Simulation summary

Compound, Functional, Remark, Result
"amorphous HfO2–largely disordered AlCa interface, interfacial oxygen 7 nm⁻²", r²SCAN with HSE06 band edges, a learned potential made the glass; doubtful, EF − Ev at the interface 4.626 eV
amorphous Ge0.9Si0.1O1.71N0.19–GaN interface, r²SCAN with hybrid band edges, a learned potential made the glass, valence band offset (barrier for holes) 1.929 eV